First-principles data

1. HfZrO4 [Pc], C on O's site next to C on O's site, polar orthorhombic phase, Hf and Zr in alternate (001) planes, charge +1, spin 1/2, on the O site with 2 Hf and 2 Zr at a mean 2.19 Å and the O site with 2 Hf and 2 Zr at a mean 2.19 Å, about C1 symmetry, nucleus: C with 1 C at 1.30 Å, 2 Zr at 2.27 to 2.32 Å and 2 Hf at 2.52 to 2.89 Å, part of the defect, 1.3 Å from the atom with the most spin: PBEsol on HSE06 geometries (remark: this charge is never the stable one) ¹³C Fermi contact term a -5.54 MHz, anisotropic ¹³C HFC A_aniso (A∥ = A_iso + 2A_aniso) 18.5 MHz, spin-up minus spin-down electron count in the atom's Voronoi cell 0.212 electrons
2. cleavage of the Al–N bond by aqueous HF₂⁻ in the AlF₂(H₂O)-NHAl(OH)₂(H₂O) cluster model of AlN, 3 additional explicit waters, etchant concentration 1 mol/L, via initial coordination of the entering group to the metal: PBE0-D3(BJ)/SMD//B3LYP-D4 (remark: this method missed its lab check; includes the metal's uptake of water; the metal may hold too few waters; forms with a further bridge, which can be much lower, were left out) G(reactant complex) − G(separated reactants) at 25 °C 1.3 kJ/mol, first transition-state free energy referenced to the reactants at infinite separation (aluminum–fluorine bond formation, 25 °C) 16.8 kJ/mol, ΔG(INT1) at 25 °C relative to separated reactants (scissile bond intact, incoming non-water ligand coordinated to the metal) -34.9 kJ/mol, Gibbs energy at 25 °C of the second transition state, where the aluminum–fluorine bond forms, referenced to infinitely separated reactants -7.7 kJ/mol, Gibbs free energy change at 25 °C from the separated reactants to the second intermediate, with the bond intact and a new non-water ligand on the metal center -36.6 kJ/mol, Gibbs free energy of TS3 (Al-N bond cleavage) relative to the separated reactants at 25 °C -1.2 kJ/mol
3. the reaction H2O* → OH* + H* on Ir(111) precovered with 3.1 acac per nm², 1.61 nm² cell, acac: acetylacetonate: r2SCAN+rVV10//rev-vdW-DF2 (remark: the same calculation in rev-vdW-DF2 missed its lab check on clean surfaces' barriers; the layer has a lower arrangement that the search missed; the barrier may be too high, as the path starts above the reactants' lowest state; counts from the reactant's rearranged layer; the top may be too high, as its layer is in a higher form than the reactant's; the search may have missed a lower arrangement of the layer; any barrier to entering the layer is left out) apparent activation energy relative to the gas-phase reactant -0.13 eV
4. Ni(CH2CHCH2)Cp adsorbed on Ni/Si-terminated NiSi(111) precovered with 7.8 Ni per nm², supercell area of 1.16 nm²: optB88-vdW//rev-vdW-DF2 (remark: the same calculation in rev-vdW-DF2 missed its lab check on clean surfaces) ΔE_f (ref. gaseous Ni(C3H5)(C5H5)) -3.54 eV
5. 4H-SiC, pair made of a vanadium dopant on a Si site and a C self-interstitial, 4H polytype, charge 0, spin 1/2, on the quasi-cubic site of Si, about Cs symmetry, nucleus: Si with 4 C at 1.86 to 1.90 Å, 2.96 Å from the atom with the most spin, mean of 2 alike: r2SCAN on HSE06 geometries (remark: the isotropic part lacks core polarization) Fermi-contact hyperfine coupling a for silicon-29 -31.4 MHz, anisotropic ²⁹Si hyperfine constant b (A∥ = a + 2b) -2.15 MHz
6. uncovered (111) face of aluminum, band of the umbrella of CH3 bonded to Al (one mode per cell) at the reacting site after the step SiMe3* → SiMe2* + Me* (earlier: SiMe3(NMe2) dissociates at its bond to NMe2), 1.1 nm² surface cell: GGA-PBEsol (remark: not checked against measurements; the product may have lower forms) I_IR per cell (E ⊥ surface) 3.9 km/mol
7. amorphous Ga-Zn-O with Ga:Zn = 2:1, O atom (bonded to 2 Ga and 1 Zn; 2.72 Å from the defect) at interstitial H (charge +1; as a hydroxyl; nearest metals Ga at 2.5 Å, Ga at 2.6 Å, Ga at 2.7 Å, Zn at 2.9 Å and Ga at 2.9 Å): r²SCAN (remark: such values missed their lab check; a learned potential made the glass; includes a lasting rearrangement of the glass) C_Q(¹⁷O) 5.54 MHz, quadrupole asymmetry parameter η 0.39
8. amorphous In-Zn-O with In:Zn = 1:3, O atom (bonded to 1 In and 3 Zn; 3.01 Å from the defect) at an O vacancy holding one H (charge +1; as H on metal; the missing O was bonded to 4 Zn; nearest metals Zn at 1.9 Å, Zn at 2.0 Å, Zn at 2.1 Å, Zn at 2.7 Å and Zn at 3.4 Å): LAK on r2SCAN geometries (remark: such values missed their lab check; a learned potential made the glass) C_Q(¹⁷O) -1.76 MHz
9. Al2SbAs [P-4m2], Co on Al's site, an ordered alloy: r2SCAN+rVV10 with HSE06 band edges (remark: this method missed its lab check on levels) 0–0 transition energy for electron capture starting from charge state 0 0.78 eV, Franck–Condon shift for electron capture at charge 0 0.18 eV, ⟨ħω⟩ (e⁻ capture, initial q = 0) 33 meV, lower-bound estimate of the Huang–Rhys parameter S for electron trapping in charge state 0 5.3, classical electron capture barrier ΔE_b (initial charge 0) 0.52 eV, 300 K emission peak width (FWHM) for capture of a CBM electron by the 0 charge state 0.24 eV
10. CCC adsorbed on Al-terminated D023-ZrAl3(110): RPBE//rev-vdW-DF2 (remark: the same calculation in rev-vdW-DF2 missed its lab check) reaction energy of formation from gaseous CH₄ and gaseous H₂ 5.12 eV
11. zinc-blende CdTe, Te vacancy, charge +2, atom: Te with 4 Cd at 2.76 to 2.88 Å, 4.7 Å from the defect: PBEsol ΔSCF on r2SCAN geometries (remark: such values missed their lab check, which had only other elements) Te 3d core-level shift relative to the perfect crystal 0.55 eV
12. a perfect crystal of fcc Cu, pulled normal to (410) at 0 K with the lateral lattice held and no shear, in its smallest cell, which allows no slip, tension positive: GGA-PBEsol normal stress under 33.75% tensile strain 26.0 GPa, normal stress under 34.5% tensile strain 26.0 GPa, normal stress under 36% tensile strain 25.9 GPa, normal stress under 39% tensile strain 25.6 GPa, normal stress under 42% tensile strain 25.2 GPa
13. isolated Bi adatom on Cl-terminated Si(100)-(2×1) (one Cl per dimer atom): transition-state theory on HSE06//r2SCAN+rVV10 with r2SCAN+rVV10's prefactor (remark: the same calculation in r2SCAN+rVV10 missed its lab check on barriers; the adatom is metastable, as it's lower once it enters or rearranges the surface; the prefactor is assumed, and may be tenfold off; only a scale, as the barrier is under 3 kT) site-to-site jump frequency per path along the second-easiest direction at 25 °C 3.2e+11 s⁻¹, site-to-site jump frequency per path along the second-easiest direction at 100 °C 3.3e+11 s⁻¹, site-to-site jump frequency per path along the second-easiest direction at 250 °C 3.4e+11 s⁻¹, site-to-site jump frequency per path along the second-easiest direction at 400 °C 3.4e+11 s⁻¹
14. zinc-blende GaAs, As–Be complex (As_Ga–Be_Ga), energetically preferred configuration in each charge state: DD-r2SCAN relaxation volume at charge -1, Fermi level at the top of the valence band -1.6 Å^3, trace of the relaxation volume tensor for q = -1, E_F at the CBM -19.9 Å^3, minimum dE_f/dε over defect orientations for biaxial tensile strain in the (001) plane, q = -1, E_F at the VBM 6 meV/%, upper bound over defect orientations of the formation energy change per unit tensile biaxial strain in the (001) plane, charge -1, Fermi level at VBM 10 meV/%, minimum ∂E_form/∂ε over orientations, uniaxial tension along [110] with lateral relaxation, charge state -1, Fermi level at E_v -5 meV/%, max ∂E_form/∂ε for [110] uniaxial stress, tension positive, maximum taken over orientations, charge state q = -1, ε_F = VBM 15 meV/%
15. N-incorporated SiO₂ on 4H-SiC(112̄0), N atom (bonded to 3 Si at 1.73 to 1.75 Å; 4.4 Å from the defect's centre; 1.0 Å into the 4H-SiC from the interface) at interstitial H (charge -1; 2.4 Å into the amorphous SiO2 from the interface) in a stack: PBEsol ΔSCF on HSE06 geometries (remark: atoms' shifts narrowly missed their lab check; one small model of the interface) ΔE_B(N 1s) relative to the same atom in the defect-free system -0.46 eV, ΔE_B^initial(N 1s) vs. the same atom without the defect -0.51 eV, final-state (screening) contribution to the N 1s binding energy shift relative to the same atom in the defect-free structure 0.05 eV
16. gas-phase protolysis Ni(EtCp)2 + HI → Ni(EtCp)I + EtCpH, EtCpH: 1-ethylcyclopentadiene: r2SCAN-D4//ωB97X-D3(BJ) (remark: the same calculation in ωB97M-V missed its lab check on activation energies) activation enthalpy at 298 K relative to the separated reactants on the triplet surface 22.8 kJ/mol
17. oxygen vacancy close to the interface between amorphous Al₂O₃ and (2̄01) β-Ga₂O₃, depth 6.0 Å in β-Ga₂O₃ (from interface 1): r²SCAN (remark: one site in one model; shallow levels aren't counted) thermodynamically stable charge state with Fermi level at the valence band edge of β-Ga₂O₃ 2 e, stable defect charge with Fermi energy at the conduction band bottom of β-Ga₂O₃ 0.00 e
18. reaction Al(N(CH3)2)2(Cp)* → Al(N(CH3)2)(Cp)* + N(CH3)2* on Al/Cu-terminated θ-CuAl2(101): rev-vdW-DF2 TS Al···N distance (bond cleavage) 2.93 angstrom, magnitude of the imaginary frequency at the transition state in the rigid-slab approximation 112 cm⁻¹, total net Bader charge of the adsorbed species in the TS geometry -0.53 e, ZPE correction to the forward barrier -0.03 eV
19. amorphous In-Ga-Zn oxide (In:Ga:Zn = 1:4:1), O atom (neighbours Ga at 1.82 Å (which has 5 O), Zn at 1.90 Å (4 O), In at 2.12 Å (6 O); 4.23 Å from the defect) at an O vacancy holding one H (charge 0; as H on metal; the missing O was bonded to 3 Ga and 1 Zn; nearest metals Ga at 1.7 Å, Ga at 1.9 Å, Ga at 2.5 Å, Zn at 2.7 Å and Ga at 3.6 Å): HSE06 on r2SCAN geometries (remark: a learned potential made the glass; it may ionize in a larger cell; this form is never the stable one in HSE06) N_s↑ − N_s↓ in the atom's PAW sphere 0.009 electrons, p-electron spin moment of the atom within its PAW sphere 0.046 electrons
20. HfF₄ surface with (100) orientation, ligand transfer F* + CH3COOH → CH3COO* + HF, which hands CH3COO to a top Hf atom (originally bonded to 6 F), 1.52 nm² supercell: transition-state theory on r2SCAN+rVV10 (remark: this method missed its lab check on barriers; the products lie above the transition state) common logarithm of the elementary-step rate constant in s⁻¹ at 150 °C, referenced to the adsorbed state 0.0, common logarithm of the elementary-step rate constant in s⁻¹ at 250 °C, referenced to the adsorbed state 2.4, common logarithm of the elementary-step rate constant in s⁻¹ at 350 °C, referenced to the adsorbed state 4.0
21. P42/nmc HfO₂ containing 3.12 cation% Ca, compensating O vacancies on 1.56% and further uncompensated O vacancies on 3.12% of the O sites, zero stress, one Hf₃₁CaO₆₁ special quasirandom structure (SQS): GGA-PBEsol (remark: the same calculation in r2SCAN+rVV10 missed its lab check; the tetragonal cell is distorted, and is tetragonal only on average) average clamped static dielectric constant 37.6, minimum principal value of the static relative permittivity tensor at fixed strain 21.0, ε_2^S (static, ε_1^S ≤ ε_2^S ≤ ε_3^S, principal values) 39.3, largest principal static dielectric constant at fixed strain 52.7
22. dangling bond on a Ge atom back-bonded to three Ge atoms, with Cl added, near the interface between SiO₂ and Ge(001), Ge side of interface 2, d = 1.0 Å: HSE (remark: one site in one model) total spin magnetisation in charge state 0 0.00 μB, shortest bond length of the Cl atom, to Ge, charge state 0 2.148 angstrom, IAO partial charge on Cl (charge state 0) -0.22 e
23. wurtzite ZnO, N–Na complex (N_O–Na_Zn), charge -1, spin 1/2, about C3v symmetry, nucleus: Zn with 4 O at 1.97 to 2.00 Å, 2.89 Å from the atom with the most spin: PBEsol on HSE06 geometries (remark: the isotropic part lacks core polarization) a_iso(⁶⁷Zn) -3.73 MHz, axial hyperfine parameter b(⁶⁷Zn) (where A∥ = a + 2b) 0.46 MHz
24. interstitial In atom in densified a-SiO₂, electron chemical potential at midgap: HSE06 on r2SCAN geometries (remark: not checked against measurements; the glass is a bond-switching model) energetically favored charge state 1 e